Simulation summary

Within HSE06, BaPb2O3 (Immm) is found to have a formation energy of -1.38 eV/atom.
Within GGA-PBEsol, N1 O3 Sc4 (Pm-3m) is found to have a formation energy of -2.87 eV/atom.
Within r²SCAN, cubic BAs is found to have a formation energy of -0.11 eV/atom.
Al1 Ga2 Zr1 (I-4m2) was studied in SCAN, where its formation energy equals -0.58 eV/atom.
Within r²SCAN, Cd2Sn2NAs3 (C2) is found to have a formation energy of -0.05 eV/atom.
IrBiS (Pca21) was studied in r²SCAN, where its formation energy equals -0.34 eV/atom.
Within r²SCAN, Pt1 Rh2 (Cmcm) is found to have a formation energy of 0.05 eV/atom.
Within r²SCAN, ullmannite-type IrBiSe is found to have a formation energy of -0.32 eV/atom.
YSc2In3TeS5 (Cm) was studied in MACE-MPA-0 (machine-learned potential), where its formation energy equals -1.27 eV/atom.
Within MACE-MPA-0 (machine-learned potential), Ag2 Au4 La5 Y1 (I4mm) is found to have a formation energy of -0.63 eV/atom.
Within SCAN+rVV10, Ag3 As1 Se4 (P-43m) is found to have a formation energy of -0.02 eV/atom.
Within PET-MAD-S 1.6 (machine-learned potential), Ag5 Zn1 (P-6m2) is found to have a formation energy of -0.01 eV/atom.
Within GGA-PBEsol, Be2 Hg1 S4 Zn1 (R3m) is found to have a formation energy of -0.71 eV/atom.
Mo3 S6 Se2 Sn1 (P3m1) was studied in SOGGA (remark: doubtful: it includes the strain energy of another functional's geometry), where its formation energy equals -0.64 eV/atom.
Within MS2, Ir2 Mo5 Ta1 (P-4m2) (remark: doubtful: it includes the strain energy of another functional's geometry) is found to have a formation energy of -0.16 eV/atom.
HfZrRh2As2 (R3m) was studied in GGA-PBEsol, where its formation energy equals -1.01 eV/atom.